Computed values

Crystal & Space group & Case & Theory & Magnetic moment per atom [μB/atom] \\
\hline
MnTi$_{2}$Te$_{6}$ & C2/m, #12 & two-dimensional structure, 1 layer & rVV10 & 0.29 \\
CoIrHfSc(110) & F$\bar{4}$3m, #216 & 4.5 Å film & r²SCAN+SOC & 0.11 \\
CrAsSe(001) & P2$_{1}$3, #198 & 12.1 Å film & HSE & 1.00 \\
orthorhombic NiYO$_{3}$(100) & - & 5.5 Å film & GGA-PBEsol & 0.20 \\